| Formula | Theory | Remark | E_segr vs the same defect in bulk RhAl (<0 = bound) [eV] |
|---|---|---|---|
| diffusion of the pair of substitutional S and a vacancy on Al sites along the Σ5 (310)[001] symmetric tilt grain boundary in CsCl-type RhAl | DFT-PBEsol | not checked against measurements | -2.34 |